monoclinic FePd2Te6 (C2/m, #12) was studied in r²SCAN+rVV10, where its exfoliation energy per unit area equals 35.4 meV/Å², its exfoliation energy E_exf equals 163 meV per atom, its density of states D(E_F) of the free-standing layer equals 0.20 per eV per atom, its monolayer band overlap equals 0.37 eV and its work function of the layer equals 4.75 eV.
Within r2SCAN, a dilute Ta solute in Pd7Se2 (P21/c) (remark: it replaces Se) is found to have a solution energy referenced to the solute chemical potential at saturation of 1.39 eV and a solute relaxation volume of 3.4 Å³ per solute atom.